## ScIr2Ga in Fm-3m, +2% biaxial strain in the (110) plane, other dimensions held
r2SCAN results
mean distance to the closest neighbouring atom: 2.707 Å
shortest Ir–neighbor distance in the first coordination shell: 2.705 Å
longest Ir bond length in the first coordination shell: 2.748 Å

## CdZn3Hg2S5Se in Cm, #8, +3.6% (001) biaxial strain, out-of-plane dimension fixed
HSE06 results
mean distance to the closest neighbouring atom: 2.485 Å
shortest Hg–neighbor distance in the first coordination shell: 2.579 Å
longest Hg bond length in the first coordination shell: 2.674 Å

## Zr6CSb in R-3, on the lattice of Ti6CSb
r2SCAN results
mean distance to the closest neighbouring atom: 2.241 Å
first-shell ⟨d⟩ at the Zr site: 2.147 Å

## Sr5Se4Te in Immm, on the lattice of Ba5Se4Te
r2SCAN results
mean distance to the closest neighbouring atom: 3.307 Å
average of the 6 shortest interatomic distances from the Sr site: 3.368 Å

## RbH2I in Pmmn, #59, in the unit cell of CsH2I
r2SCAN results
mean distance to the closest neighbouring atom: 1.987 Å
average of the 14 shortest interatomic distances from the Rb site: 3.740 Å

## BaIn4GeSi2 in P4/mmm, on the lattice of BaMg4GeSi2
PBEsol results
mean distance to the closest neighbouring atom: 2.731 Å
average of the 4 shortest interatomic distances from the In site: 2.780 Å

## BiSbGeO5 in Cm, #8, +2.4% axial strain along [001] at fixed cross-section
r2SCAN results
mean distance to the closest neighbouring atom: 1.903 Å
shortest Ge–neighbor distance in the first coordination shell: 1.733 Å
longest Ge bond length in the first coordination shell: 1.798 Å

## zinc-blende gallium(III) arsenide, [001], [110] shear strain component = +4.5%
HSE06 results
mean distance to the closest neighbouring atom: 2.437 Å
shortest As–neighbor distance in the first coordination shell: 2.437 Å
longest As bond length in the first coordination shell: 2.487 Å

## W3MoSe8 in P-6m2, #187, +2.4% (0001) biaxial strain, out-of-plane dimension fixed
r2SCAN+rVV10 results
mean distance to the closest neighbouring atom: 2.548 Å
shortest Se–neighbor distance in the first coordination shell: 2.545 Å
longest Se bond length in the first coordination shell: 2.549 Å

## beta-bismuth tetratitanate, +2% (001) biaxial strain, out-of-plane dimension fixed
HSE06 results
mean distance to the closest neighbouring atom: 1.944 Å
shortest Bi–neighbor distance in the first coordination shell: 2.114 Å
longest Bi bond length in the first coordination shell: 2.469 Å

## Zn2N in Pnnm, #58, in the unit cell of Co2N
r2SCAN results
mean distance to the closest neighbouring atom: 1.878 Å
average of the 3 shortest interatomic distances from the Zn site: 1.912 Å

## ZrWN in P31m, #157, in the unit cell of TiWN
r2SCAN results
mean distance to the closest neighbouring atom: 2.056 Å
average of the 3 shortest interatomic distances from the Zr site: 2.151 Å

## Ge3Si7 in Imm2, #44, +1% axial strain along [010] at fixed cross-section
HSE06 results
mean distance to the closest neighbouring atom: 2.382 Å
shortest Ge–neighbor distance in the first coordination shell: 2.399 Å
longest Ge bond length in the first coordination shell: 2.438 Å

## Cd3HgSTe3 in P3m1, #156, -1.5% axial strain along [11-20] at fixed cross-section
r2SCAN results
mean distance to the closest neighbouring atom: 2.715 Å
shortest Hg–neighbor distance in the first coordination shell: 2.801 Å
longest Hg bond length in the first coordination shell: 2.817 Å

## CsAlSbH in R3m, #160, in the unit cell of RbAlSbH
r2SCAN results
mean distance to the closest neighbouring atom: 2.209 Å
average of the 3 shortest interatomic distances from the Cs site: 2.877 Å

## V3Co4Zn in R-3m, #166, in the unit cell of Ti3Co4Zn
r2SCAN results
mean distance to the closest neighbouring atom: 2.493 Å
first-shell ⟨d⟩ at the V site: 2.668 Å

## In3AlP4 in R3m, #160, [11-20], [0001] shear strain component = +0.75%
PBEsol results
mean distance to the closest neighbouring atom: 2.471 Å
shortest P–neighbor distance in the first coordination shell: 2.358 Å
longest P bond length in the first coordination shell: 2.556 Å

## Sc4InSiC2 in P-6m2, #187, in the unit cell of Sc4InGeC2
r2SCAN results
mean distance to the closest neighbouring atom: 2.485 Å
average of the 12 shortest interatomic distances from the Si site: 3.131 Å

## SrMoF6 in P312, #149, +1.6% (11-20) biaxial strain, out-of-plane dimension fixed
HSE06 results
mean distance to the closest neighbouring atom: 2.012 Å
shortest Sr–neighbor distance in the first coordination shell: 2.417 Å
longest Sr bond length in the first coordination shell: 2.489 Å

## AuPd3 in I4/mmm, #139, in the unit cell of AuCu3
r2SCAN results
mean distance to the closest neighbouring atom: 2.641 Å
average of the 12 shortest interatomic distances from the Pd site: 2.642 Å

## GaBP2 in R3m, #160, +3% (0001) biaxial strain, out-of-plane dimension fixed
r2SCAN results
mean distance to the closest neighbouring atom: 2.104 Å
shortest B–neighbor distance in the first coordination shell: 1.970 Å
longest B bond length in the first coordination shell: 2.188 Å

## Ca4CuZn in P4/mmm, #123, in the unit cell of Ca4AuZn
r2SCAN results
mean distance to the closest neighbouring atom: 3.131 Å
average of the 8 shortest interatomic distances from the Cu site: 3.104 Å

## Cd6S2Te3Se in P1, on the lattice of Hg6S2Te3Se
r2SCAN results
mean distance to the closest neighbouring atom: 2.648 Å
average of the 4 shortest interatomic distances from the Cd site: 2.728 Å

## Mg2HgZnTe4 in Pmm2, #25, in the unit cell of Cd2HgZnTe4
HSE06 results
mean distance to the closest neighbouring atom: 2.758 Å
average of the 4 shortest interatomic distances from the Mg site: 2.812 Å